The (100) surface of Ta2O5 in Cmmm (3.9 Å film) was studied in PBE, where its electron affinity (EA) equals 3.75 eV. As measured, Ta2O5 (phase not stated) has an electron affinity of 3.3 eV.
A two-dimensional (2D) nanosheet of molybdenum ditelluride (MoTe2) was studied in LDA, where its electron affinity (EA) equals 3.94 eV.
Within PBEsol, a (11-20)-oriented surface of CdHgS2 in R3m (8.4 Å thick layer) is found to have an electron affinity (EA) of 4.79 eV.
Within LAK, a (110)-oriented surface of YSc4N5 in I4/m (20.4 Å thick layer) is found to have an electron affinity (EA) of 3.49 eV.
Within r²SCAN+D3(BJ), a (110)-oriented surface of cubic boron arsenide (20.4 Å thick layer) is found to have an electron affinity (EA) of 4.71 eV.
A (010) slab of silica (SiO2) (t ≈ 9 Å, outermost O atoms replaced with Se) was studied in PBE, where its electron affinity (EA) equals 5.04 eV.
Within PBE, a (010)-oriented surface of CdZn2SSe2 in Cm (4.1 Å thick layer) is found to have an electron affinity (EA) of 3.62 eV.
A (100)-oriented surface of CdZn2S3 in I-4m2 (7.9 Å thick layer) was studied in PBE, where its electron affinity (EA) equals 4.01 eV.